Computed values

Calculations on ordered Sn$_{0.25}$Ge$_{0.75}$S$_{0.25}$Te$_{0.25}$Se$_{0.5}$ (Pm, No. 6) (Pm configuration, 46% heteroatomic pairs) with HSE06 (remark: doubtful: it includes the strain energy of another functional's geometry) yield a configurational energy relative to the ordered Pm structure containing 62% unlike pairs of 13.05 meV atom⁻¹.